First-principles data

| crystal | symmetry | functional | result |
|---|---|---|---|
| Sr2YCu2NbO8 | P4/mmm | r2SCAN | electrons per atom (filled shells, O 2p) 5.1; band centre from the valence band top (filled shells, O 2p) -3.34 eV |
| MgPd5Zn4 | P4/mmm | r2SCAN | electrons per atom (filled shells, Pd 4d) 9.6; band centre from the Fermi level (filled shells, Pd 4d) -3.36 eV; electrons per atom (filled shells, Zn 3d) 10; band centre from the Fermi level (filled shells, Zn 3d) -7.52 eV |
| U3Sb4 | I-43d | r2SCAN+rVV10 | electrons per atom (filled shells, U 6d) 2.7; electrons per atom (filled shells, U 5f) 3.0; band centre from the Fermi level (filled shells, U 5f) -0.66 eV; electrons per atom (filled shells, Sb 5s) 1.4; band centre from the Fermi level (filled shells, Sb 5s) -9.11 eV; electrons per atom (filled shells, Sb 5p) 3.3 |
| Y2MgN | P63/mmc | r2SCAN | electrons per atom (filled shells, Y 4d) 1.9; band centre from the Fermi level (filled shells, Y 4d) -2.24 eV; electrons per atom (filled shells, N 2p) 4.1; band centre from the Fermi level (filled shells, N 2p) -3.94 eV |
| SnGe2S6 | C2/c | r2SCAN+rVV10 | electrons per atom (filled shells, Sn 5s) 1.2; band centre from the valence band top (filled shells, Sn 5s) -8.12 eV; electrons per atom (filled shells, Sn 5p) 1.9; electrons per atom (filled shells, Ge 4s) 1.2; band centre from the valence band top (filled shells, Ge 4s) -9.99 eV; electrons per atom (filled shells, Ge 4p) 2.2 |
| LiCeBr5 | C2/c | r2SCAN+rVV10 | electrons per atom (filled shells, Ce 5d) 2.0; electrons per atom (filled shells, Ce 4f) 1.0; band centre from the valence band top (filled shells, Ce 4f) -0.73 eV; electrons per atom (filled shells, Br 4p) 5.3; band centre from the valence band top (filled shells, Br 4p) -1.18 eV |
| Ca2Pt3InAl4 | P-4m2 | r2SCAN | electrons per atom (filled shells, Pt 5d) 9.1; band centre from the Fermi level (filled shells, Pt 5d) -3.78 eV; electrons per atom (filled shells, In 5s) 1.0; band centre from the Fermi level (filled shells, In 5s) -6.64 eV; electrons per atom (filled shells, In 5p) 2.5; band centre from the Fermi level (filled shells, In 5p) -3.54 eV |
| SrF3 | Cmcm | r2SCAN | electrons per atom (filled shells, F 2p) 5.5; band centre from the valence band top (filled shells, F 2p) -1.21 eV |
| MgTiAuZn | F-43m | r2SCAN | electrons per atom (filled shells, Ti 3d) 3.2; band centre from the Fermi level (filled shells, Ti 3d) -1.92 eV; electrons per atom (filled shells, Au 5d) 9.6; band centre from the Fermi level (filled shells, Au 5d) -5.62 eV; electrons per atom (filled shells, Zn 3d) 10; band centre from the Fermi level (filled shells, Zn 3d) -7.78 eV |
| C12H10AgN5O3 | P-1 | r2SCAN+rVV10 | electrons per atom (filled shells, Ag 4d) 9.8; band centre from the valence band top (filled shells, Ag 4d) -1.69 eV; electrons per atom (filled shells, C 2p) 2.8; band centre from the valence band top (filled shells, C 2p) -5.44 eV; electrons per atom (filled shells, O 2p) 4.5; band centre from the valence band top (filled shells, O 2p) -3.30 eV |
| Cr5As4 | I4/m | r2SCAN | electrons per atom (filled shells, Cr 3d) 5.0; band centre from the Fermi level (filled shells, Cr 3d) -2.16 eV; electrons per atom (filled shells, As 4s) 1.6; band centre from the Fermi level (filled shells, As 4s) -11.13 eV; electrons per atom (filled shells, As 4p) 3.7; band centre from the Fermi level (filled shells, As 4p) -3.27 eV |
| C13H15NO | P-1 | r2SCAN+rVV10 | electrons per atom (filled shells, C 2p) 2.8; band centre from the valence band top (filled shells, C 2p) -4.78 eV; electrons per atom (filled shells, H 1s) 0.7; band centre from the valence band top (filled shells, H 1s) -5.22 eV; electrons per atom (filled shells, O 2p) 4.7; band centre from the valence band top (filled shells, O 2p) -3.51 eV |
| NbTe3O9 | Cc | r2SCAN | electrons per atom (filled shells, Nb 4d) 2.5; band centre from the valence band top (filled shells, Nb 4d) -4.52 eV; electrons per atom (filled shells, Te 5s) 1.3; band centre from the valence band top (filled shells, Te 5s) -8.82 eV; electrons per atom (filled shells, Te 5p) 1.8; band centre from the valence band top (filled shells, Te 5p) -5.22 eV |
| LaY4Te6 | Cmcm | r2SCAN+rVV10 | electrons per atom (filled shells, La 5d) 1.9; electrons per atom (filled shells, La 4f) 0.2; band centre from the Fermi level (filled shells, La 4f) -2.43 eV; electrons per atom (filled shells, Y 4d) 2.2; electrons per atom (filled shells, Te 5s) 1.7; band centre from the Fermi level (filled shells, Te 5s) -12.35 eV |
| Mg4AuSn | Pnma | r2SCAN | electrons per atom (filled shells, Au 5d) 9.8; band centre from the Fermi level (filled shells, Au 5d) -5.29 eV; electrons per atom (filled shells, Sn 5s) 1.8; band centre from the Fermi level (filled shells, Sn 5s) -7.42 eV; electrons per atom (filled shells, Sn 5p) 4.0; band centre from the Fermi level (filled shells, Sn 5p) -2.63 eV |
| SrInSn3 | Pnma | r2SCAN | electrons per atom (filled shells, Sn 5p) 2.8; band centre from the Fermi level (filled shells, Sn 5p) -2.88 eV |